Simulation summary

- K2TiTaO6 [Fm-3m]: LDA density of states within about 0.2 eV of the Fermi level 0.450 states/eV per atom
- In2B2AsBi3 [C2]: r2SCAN+SOC density of states within about 0.2 eV of the Fermi level 0.047 states/eV per atom
- ordered SnS0.5Se0.5Te [P3m1]: HSE06 density of states within about 0.2 eV of the Fermi level 0.203 states/eV per atom
- ReB3 [R-3m]: r2SCAN density of states within about 0.2 eV of the Fermi level 0.317 states/eV per atom
- Ta4CN [P-3m1]: vdW-DF-C09 density of states within about 0.2 eV of the Fermi level 0.355 states/eV per atom
- W2Ru [Cmmm]: r2SCAN density of states within about 0.2 eV of the Fermi level 0.767 states/eV per atom, Drude plasma energy (mean over directions) 4.381 eV, resistivity times mean free path, ρλ (mean over directions) 11.21 10⁻¹⁶ Ω m²
- ordered W1.5Mo1.5Al [Pmm2]: r2SCAN density of states within about 0.2 eV of the Fermi level 0.419 states/eV per atom
- WRu3 [Pm-3m]: HSE06 density of states within about 0.2 eV of the Fermi level 0.695 states/eV per atom, mean Fermi velocity 6.011 10⁵ m/s